Within HSE06, cadmium at the tin position (CdSn) in rutile tin(IV) oxide (charge +1, spin 3/2, about C1 symmetry, nucleus: O with 2 Sn at 2.02 to 2.06 Å and 1 Cd at 2.14 Å, 2.76 Å from the atom with the most spin) is found to have an isotropic ¹⁷O hyperfine coupling a of -11.9 MHz, an axial ¹⁷O hyperfine coupling b (A∥ = a + 2b) of -11.2 MHz, a quadrupole coupling eQVzz/h of ¹⁷O of 8.28 MHz, a field-gradient asymmetry η of 0.22, a net spin on the atom (in its Voronoi cell) of 0.205 electrons and a net s spin on the atom (in its PAW sphere) of 0.006 electrons. The vacancy–vacancy complex (VO–VIn) in bixbyite diindium trioxide [Ia-3] (In site in a shell of 6 O, mean radius 2.19 Å, charge states +2 and +1 with net moments of 1 μB and 0 μB respectively) was studied in DD-r2SCAN (remark: one charge is never the lowest (negative U); such values missed their lab check), where its vertical photoionization energy (electron release from charge +1) equals 2.94 eV. Within LAK on r2SCAN geometries, an O atom (bonded to 3 Ga and 1 Zn; to 2 Ga and 1 Zn without the defect; 3.80 Å from the defect) at an O vacancy holding two H (charge 0; as two H on metals; the missing O was bonded to 2 Ga and 1 Zn; nearest metals Ga at 2.0 Å, Zn at 2.0 Å, Ga at 2.3 Å, Ga at 3.2 Å and Ga at 3.2 Å) in amorphous Ga-Zn-O with Ga:Zn = 2:1 (remark: such values missed their lab check; a learned potential made the glass) is found to have a quadrupole coupling C_Q of ¹⁷O of 2.09 MHz. Sr on La's site in rhombohedral LaAlO3 [R-3c] (net spin 1 μB at charge 0 and 0 μB at charge -1) was studied in DD-r2SCAN (remark: from an extrapolated curve; such barriers missed their lab check, and real ones can be far lower), where its classical capture barrier from the configuration-coordinate curves (hole capture at charge -1) equals 0.02 eV and its Marcus capture barrier (hole capture at charge -1) equals 0.04 eV. Within binary-encounter-Bethe (BEB) theory on G0W0 levels//ωB97X-D3(BJ), gaseous CS2 (name: carbon disulfide) (remark: not checked against measurements) is found to have an electron-impact ionization rate coefficient (Maxwellian electrons, kT = 2 eV) of 3.1e-16 m³/s, an electron-impact ionization rate coefficient (Maxwellian electrons, kT = 3 eV) of 2.4e-15 m³/s, an electron-impact ionization rate coefficient (Maxwellian electrons, kT = 5 eV) of 1.5e-14 m³/s and an electron-impact ionization rate coefficient (Maxwellian electrons, kT = 10 eV) of 7e-14 m³/s. In-site Cd at the 30° P-core Shockley partial in indium monophosphide [F-43m] (Burgers vector 1/6⟨112⟩, line along ⟨110⟩, glide plane (111), core structure: glide set, with its core atoms paired along the line, one defect per 16.7 Å of line) was studied in HSE06 on r2SCAN geometries (remark: not checked against measurements), where its most stable charge state (at the core, Fermi level at mid-gap) equals -1 e and its most stable charge state (in the bulk, Fermi level at mid-gap) equals -1 e. Cl loss from MoCl4* to give MoCl3* and Cl* on the Si-terminated (112) facet of tetragonal-phase MoSi2 already carrying 5.6 I adatoms per nm² (1.24 nm² surface supercell) was studied in optB88-vdW//rev-vdW-DF2 (remark: the same calculation in rev-vdW-DF2 missed its lab check on clean surfaces' barriers; the surface itself rearranges; the layer rearranges into a higher form than its reference, and a lower one may exist; the barrier may be too high, as the path starts above the reactants' lowest state; the saddle has no imaginary mode on a rigid slab; the search may have missed a lower arrangement of the layer), where its activation barrier from the adsorbed reactant equals 0.80 eV. Within RPBE//rev-vdW-DF2, C–SiH2 bond scission in cyclo[C(CH3)(SiH2)CHCHCHCH]* giving (MeCp)* + SiH2* on Si-terminated ZrSi2(021) (lattice axes c < a < b) is found to have an activation barrier from the adsorbed reactant of 0.65 eV. Within HSE06 ΔSCF on r2SCAN+rVV10 geometries, an O atom (bonded to Mo, and to La of the surface) of intact adsorbed MoO2Cl2 on hydroxylated hexagonal La2O3(0001), with 10.0 OH per nm² (coverage 0.83 per nm²) (remark: its lab check passed, but had no case like this; one of several forms of this termination; the surface is metastable, as it has a lower form; partly dissociated, with a bond stretched by over 18%; a bond of the surface opens; a little less sure, as it converged slowly) is found to have a core-level O 1s binding energy (from the vacuum level of the adsorbate-free surface, calibrated to one measured line) of 534.23 eV. Strontium at the aluminum position (SrAl) in YAG (yttrium aluminium garnet) [Ia-3d] (Wyckoff 16a site, 6-fold coordinated by O, mean neighbour distance 1.92 Å) was studied in HSE06 (remark: the host's gap may be too narrow; not checked against measurements), where its transition level above valence band (+1/-1) equals 0.88 eV and its transition level below conduction band (+1/-1) equals 5.40 eV. The reaction AlMe3 → AlMe2* + Me* (dissociative adsorption) on unpassivated InAs(110) surface (surface cell area 1.57 nm²) was studied in HSE06-D3(BJ)//r2SCAN+rVV10 (remark: r2SCAN+rVV10 missed its lab check on barriers), where its activation barrier (from the adsorbed state) equals 0.53 eV, its transition-state energy (relative to the separated reactants) equals -0.87 eV and its reverse barrier equals 0.41 eV. the aqueous-phase conversion of [Sn(OH)6]²⁻ to [Sn(C6H4O2)(OH)4]²⁻ with uptake of one C6H6O2 and release of 2 H2O (ligand, in any protonation state: catecholate) was studied in ωB97M-V/SMD//B3LYP-D4 with 12 explicit outer waters (remark: not checked against measurements, and ωB97M-V/SMD's mean absolute error on binding constants is 2.5 log units), where its log10 of the equilibrium constant at 25 °C equals 9.6 and its standard Gibbs energy of reaction at 25 °C equals -54.8 kJ/mol.